Pb2SSe [Fmmm], (100) surface, 10.6 Å film by r²SCAN => ionization energy 4.48 eV
Lu4Hf3O12 [P-1], (110) surface, 7.8 Å film by r2SCAN+D3(BJ)-ATM => surface energy 1.54 J/m2
cadmium(II) bromide (CdBr2) [R-3m, No. 166], 2D sheet, 2-layer by rVV10 => cleavage energy 0.27 J/m2
Bi2Te3-type diindium tritelluride, Ge_In center, 1/14 substitution by LDA => density of states within about 0.4 eV of the Fermi level 0.410 states/eV per atom
1T-VSe2 [P-3m1] by HSE06+D3(BJ) => largest spin moment on one atom 1.502 μB
Sc2AsSe [R-3m, No. 166] by r²SCAN => lattice constant a 3.862 Å, lattice constant c 19.05 Å, density 4.935 g/cm³, mean distance to the nearest neighbour 2.712 Å, mean distance from As to its 6 nearest neighbours 2.685 Å
SrHN (100) surface [Cmcm, No. 63], d_slab = 12.9 Å by TM => electron affinity 1.42 eV
BaAgHgGa3 [P63/mmc, No. 194] by r²SCAN => formation energy -0.26 eV/atom